When Ca2BN2Cl (R-3m) is calculated with GGA-PBEsol, the energy of formation is -1.6 eV/atom.
When Ir4CaGe4 (I422) is calculated with r²SCAN, the energy of formation is -0.3 eV/atom.
When NbNaS2 (P-6m2) is calculated with r²SCAN+rVV10, the energy of formation is -1.4 eV/atom.
We ran GGA-PBE on Pd2LiK3O6 (C2/m) and found that its energy of formation is -1.0 eV/atom.
When Cu11S8 (R3m) (non-spin-polarized) is calculated with r²SCAN, the energy of formation is -0.2 eV/atom.
When NaZnScF6 (P42nm) is calculated with r²SCAN, the energy of formation is -3.4 eV/atom.
We ran GGA-PBE on Cs3Na2SiAs3 (C2/m) and found that its energy of formation is -0.4 eV/atom.
We ran GGA-PBE on Co2EuSi2 (I4/mmm) and found that its energy of formation is -0.7 eV/atom.
When CaNiTe2O6 (C2/c) is calculated with r²SCAN+U, the energy of formation is -1.7 eV/atom.
We ran r²SCAN on RhGdSi3 (I4mm) and found that its energy of formation is -0.8 eV/atom.
We ran r²SCAN on ThRu2P2 (P4/nmm) and found that its energy of formation is -1.1 eV/atom.
When titanium trifluoride (I41) is calculated with r²SCAN+U, the energy of formation is -3.6 eV/atom. Measurements on TiF3 (R-3c) find a formation enthalpy of -1436.2 kJ/mol (298 K).